Simulation summary

Calculations on Ge dangling bond back-bonded to two Ge and one O near the GeO2/Ge(001) interface (0.9 Å into the Ge from interface 1, total charge 0, reaction: Ge• + H2 → Ge-H + H) with hybrid DFT (HSE06) (remark: one path at one site in one model; not checked against measurements) yield a reaction energy from isolated reactants to isolated products of 1.58 eV.

Calculations on Hg replacing Mg in periclase (magnesium monoxide) (spin magnetic moments of 1 and 0 μB in charge states +1 and 0, respectively) with r²SCAN + one-dimensional multiphonon theory with HSE06 coupling (remark: from an extrapolated curve; other routes probably dominate; such values missed their lab check badly, and real capture can be far faster) yield a hole capture cross section by direct multiphonon emission at room temperature for the defect in charge state 0 of 7.8e-19 cm².

Calculations on the reaction AsH2C(CH3)3(g) + Cl* → AsHC(CH3)3* + HCl(g) (exchange with a surface group; the molecule's H atom bonds to the surface group's Cl atom, and the rest of the molecule stays on the surface) at a surface In atom at the trench's edge on otherwise clean InAs(001)-β2(2×4) (a neighbouring As bears H, 2.96 nm² cell) with r²SCAN+rVV10 (remark: not checked against measurements; a lower path may exist; the saddle may be that of another motion) yield a barrier height referenced to the adsorbed state of 1.34 eV, a transition state energy with respect to the isolated reactants of 0.29 eV, a ΔE‡_rev (adsorbed products) of 0.03 eV and an E_a,overall incl. desorption (largest energy increase from any state to a later one) of 1.91 eV.

Calculations on wurtzite ZnO with Ca on 8.33% of the cation sites ((0001) film at +1% biaxial strain, one quasi-random Zn44Ca4O48 cell, uniform polarization reversal through the layered hexagonal structure) with r²SCAN+rVV10 (remark: not checked against measurements) yield a polarisation switching barrier of 171.1 meV per formula unit, a ΔE between final and initial polarization states, E_final − E_initial, with dopants kept on their original sites of 0.0 meV per formula unit and a spontaneous polarisation along c, taken as half the switched charge of 75.9 μC/cm2.

Calculations on Ge replacing Zn in cubic zinc telluride (neutral charge state) with r²SCAN + T-matrix and Boltzmann transport (remark: this method missed its lab check) yield a critical defect concentration for a 10% drop in κ_L at room temperature of 1e+18 cm^-3 and a critical defect concentration for a 50% drop in κ_L at room temperature of 4.7e+19 cm^-3.

With RPBE on rescaled r²SCAN geometries, we obtain for cleavage through a sheet of Pd on Mo sites in the (100) plane of molybdenum in Im-3m (2.52 Pd atoms/nm² (1 per 4 primitive surface cells), charge-neutral supercell, cleaved between atomic layers 1.58 Å apart) (remark: the same calculation in r2SCAN missed its lab check; may be of another magnetic state) a change in relaxed cleavage energy per palladium atom (energy of segregation from the crystal to the cleaved surface, negative means embrittlement) of -2.33 eV and a relative change in relaxed cleavage energy compared with the pristine crystal of -15.5 %.

Calculations on Co replacing Zr in monoclinic zirconium(IV) oxide in P21/c (charge +2, spin 5/2, about C1 symmetry, nucleus: O with 1 Co at 1.73 Å and 2 Zr at 2.26 Å, 1.73 Å from the atom with the most spin) with DD-PBE0 on HSE06 geometries (remark: a lower, rearranged state exists; the ground state is unsure) yield an isotropic part of the ¹⁷O hyperfine tensor of -8.45 MHz, a ¹⁷O anisotropic HFCC A_aniso (A∥ = A_iso + 2A_aniso) of -6.93 MHz, a ¹⁷O quadrupolar coupling constant C_Q of -3.71 MHz and a Voronoi atomic spin population ρ of 0.369 electrons.

With RPBE ΔSCF on r²SCAN+rVV10 geometries, we obtain for a surface Ni atom (bonded to 5 Si, and to I of the adsorbate; level with the adsorbate-free surface's top heavy atom) beside intact adsorbed SiI4 on pristine NiSi(010) in the Pnma setting with b as the smallest lattice parameter (surface coverage 0.89 nm⁻²) (remark: its lab check passed, but had no case like this; the thin slab distorts; the surface is metastable, as it has a lower form; partly dissociated, with a bond stretched by over 18%; at best metastable, as a reacted form is lower) a binding energy offset of the nickel 2p3/2 photoemission peak from the substrate's own peak of -0.91 eV.

Calculations on a C atom (in C2H5Al; bonded to 2 H, C and Al) of the adsorbed product of the step O-H* + O-AlEt2* → (O)2AlEt* + C2H6 (earlier: AlEt3 monomer binds at O-H and loses Et as C2H6) on hydroxylated hexagonal La2O3(0001) (10.0 OH/nm²) (surface coverage 0.83 nm⁻²) with r²SCAN+rVV10 (remark: one of several forms of this termination; the surface is metastable, as it has a lower form; the product may have lower forms) yield an internuclear distance of the carbon-hydrogen bond of 1.10 Å, a length of the C–C bond of 1.54 Å, an internuclear distance of the carbon-aluminum bond of 1.97 Å and a height h above the top non-H atom of the adsorbate-free slab of 2.3 Å.

With PBEsol ΔSCF on r²SCAN+rVV10 geometries, we obtain for a C atom (in C2H6Ga; bonded to 3 H and Ga; one of 2 alike) of the adsorbed product of the step O-H* + GaMe3 → O-GaMe2* + CH4 on hydroxylated alpha-phase Al2O3 (0001) with 15.3 × 10¹⁴ bridging OH groups per cm² (surface coverage 0.73 nm⁻²) (remark: not checked against measurements; the product may have lower forms) a C 1s binding energy shift with respect to C bound to 3 H and one Ga in gaseous trimethylgallium of -2.01 eV.

Calculations on the reaction chd* → cyclo[CH2CHCHCHCHCH]* + H* on Rh(111) precovered with 1.9 (MeCp) per nm² (1.57 nm² cell, chd: 1,3-cyclohexadiene) with RPBE//rev-vdW-DF2 (remark: the saddle is mainly another motion than the bond's breaking) yield a reaction barrier measured from the adsorbed reactant of 0.40 eV.

With DD-r²SCAN, we obtain for Mg replacing Sn in rutile tin(IV) oxide (spin magnetic moments of 1 and 0 μB in charge states -1 and -2, respectively) (remark: the carrier changes its orbital on the way; from an extrapolated curve; such barriers missed their lab check, and real ones can be far lower) a classical barrier for hole capture at charge state -2 (configuration-coordinate diagram) of 0.10 eV.

With hybrid DFT (HSE06), we obtain for As replacing Ge paired with As replacing Ge in rutile germanium(IV) oxide (energetically preferred configuration in each charge state) (remark: the pair may not be bound; not checked against measurements) a change in charged-state formation energy at E_F = VBM, q = +2, hydrostatic ΔV/V = -1.5% of -17 meV, a change in charged-state formation energy at E_F = VBM, q = +2, hydrostatic ΔV/V = +1.5% of 8 meV, a strain-induced shift in formation energy under -2% in-plane biaxial strain on (001), q = +2, E_F = E_VBM of -19 meV, a strain-induced shift in formation energy under +2% in-plane biaxial strain on (001), q = +2, E_F = E_VBM of -111 meV, a ΔE^f (q = +2, E_F = E_v, σ ∥ [100], ε = -1%) of -9 meV and a ΔE^f (q = +2, E_F = E_v, σ ∥ [100], ε = +1%) of -20 meV.

Calculations on subsurface phosphorus occupying an interstitial position in Si-terminated tetragonal WSi2(112) (1.2 × 10¹⁴ P atoms/cm², most stable position in the 2.15–4.3 Å depth range) with rev-vdW-DF2 (remark: metastable, as a structure with a displaced host atom lies over 1 eV lower) yield a maximum host-atom displacement Δr_max of 1.09 Å and a host deformation energy of 5.13 eV.

With ωB97M-V/SMD//B3LYP-D4, we obtain for the second transition state in the aqueous cleavage of the Ge-Ge bond of Ge(GeH3)(OH)F-GeH3 (a cluster model of germanium) by HF (3 further explicit waters, etchant at 1 mol/L, associative path; at this point: Ge-Ge breaks) a bond order (Wiberg) of the Ge–Ge linkage to the departing fragment of 0.07, an IAO partial charge of the central Ge of 1.40 e and an IAO charge on the leaving Ge of -0.37 e.

Calculations on Co replacing Ti in antiferrodistortive strontium titanium trioxide (total magnetic moment 3 μB for q = 0 and 4 μB for q = -1, metastable configuration at q = 0) with hybrid DFT (HSE06) (remark: depends on the cell's size; may include a distortion of the host itself; such values missed their lab check) yield an effective vibrational energy ħΩ of the charge 0 state along the 0/-1 configuration coordinate of 39 meV, a Franck–Condon relaxation energy in charge state -1 after a vertical transition from charge state 0 of 1.33 eV, an electron–phonon coupling strength (Huang–Rhys factor) in charge state -1, from the geometry of charge state 0 of 30, an effective vibrational energy ħΩ of the charge -1 state along the 0/-1 configuration coordinate of 38 meV and a spectral width of the emission at T = 0 K (e⁻ capture, initial q = 0) of 0.58 eV.

With HISS, we obtain for O vacancy close to the Si(001)/HfSiO4 interface (interface 2 (lower Si (001) face vs. HfSiO4), 7.4 Å into a-HfSiO4, site with bonds to 1 Hf and 1 Si) (remark: one site in one model; a metastable level in HSE06; the same calculation in HSE06 missed its lab check) an E_t − E_v (+1/0), Si of 0.25 eV.

With r²SCAN-D4/SMD//B3LYP-D4, we obtain for the rupture of the Ga–O linkage in [Ga(OH)3-OSi(OH)3]⁻, a cluster model of gallium silicate, on reaction with OH⁻ under aqueous conditions (hydrolysis reaction, 3 additional explicit waters, etchant concentration 1 mol/L) (remark: this method missed its lab check; continuum solvation is poor at so high a charge; includes the metal's uptake of water; the metal may hold too few waters; forms with a further bridge, which can be much lower, were left out) a transition-state Gibbs energy with respect to the separated reactants (Ga–O scission, 25 °C) of 20.2 kJ mol⁻¹.

Calculations on a C atom (bonded to 2 H and C, and to Si of the surface) of intact adsorbed C2H4 on pristine Si0.5Ge0.5(100) with buckled dimers in a p(2×2) arrangement (surface coverage 0.82 nm⁻²) with r²SCAN ΔSCF on r²SCAN+rVV10 geometries (remark: not checked against measurements; one random arrangement of the alloy) yield a C 1s CLS vs. the C site with 2 H and one C as bonded neighbors in gas-phase C2H4 of -2.09 eV, a C 1s chemical shift in the initial-state approximation, referenced to carbon bonded to 2 H and one C in the free C2H4 molecule of 0.59 eV and a final-state contribution to the C 1s core-level shift relative to C bonded to 2 H and C in gas-phase C2H4 of -2.68 eV.

With B2GP-PLYP-D3(BJ)//ωB97X-D3(BJ), we obtain for the gas-phase dissociation MgCl(NiPr2) → MgCl + NiPr2 (remark: not checked against measurements) a bond dissociation energy at 0 K of 3.08 eV.

Calculations on cubic BN (F-43m) with Si at 6.25% of the B positions and a dopant density of 5.3 × 10²¹ /cm³ (neutral dopants on a regular lattice, r2SCAN cell of the dopant-free crystal, SOC off) with HSE06 on r²SCAN geometries (remark: not checked against measurements) yield an E_V(doped) − E_V(undoped) with the host cores aligned of -0.205 eV, a retained spectral weight at the valence band maximum (VBM) of 99 %, a silicon character of the valence band edge of 1.3 %, a doping-induced conduction band edge shift (aligned at the host cores) of -0.671 eV, a retained spectral weight at the conduction band minimum (CBM) of 98 % and a silicon character of the conduction band edge of 14 %.

With ωB97M-V/SMD//B3LYP-D4 with no outer waters, we obtain for the aqueous conversion of [In(C6H4O2)3]³⁻ (distorted octahedral, singlet, ligand bound by 6 phenolic O) to [In(C6H4O2)2(C6H5O2)(OH)]³⁻ (octahedral, singlet, ligand bound by 5 phenolic O, protonated at phenolic O) (balanced by liquid water; ligand, in any protonation state: catecholate) (remark: not checked against measurements) a standard Gibbs energy change at 25 °C of 25.5 kJ mol⁻¹.

With transition-state theory on CCSD(T)//PBE0-D3(BJ), we obtain for the gas-phase reaction Mg(Me-amd)2 + H2O → Mg(OH)(Me-amd) + HMe-amd (Me-amd: N,N'-dimethylacetamidinato) (remark: not checked against measurements; the saddle lies below the separated products; the reactants first form a complex; the barrier from the reactants' complex may be much higher) a log10 of the reaction frequency per molecule (s⁻¹) in 100 Pa of co-reactant at 200 °C of 4.1, a log10 of the reaction frequency per molecule (s⁻¹) in 100 Pa of co-reactant at 300 °C of 5.2 and a log10 of the reaction frequency per molecule (s⁻¹) in 100 Pa of co-reactant at 400 °C of 5.6.

With ωB97M-V/SMD//B3LYP-D4 with 12 explicit outer waters, we obtain for the dication [Mo(H3SiO4)(H2O)5]²⁺ in water (octahedral, quartet, ligand bound by 1 O, protonated at O ×3; ligand, in any protonation state: silicate) a net intrinsic atomic orbital charge of the outer-sphere water molecules of 0.77 e.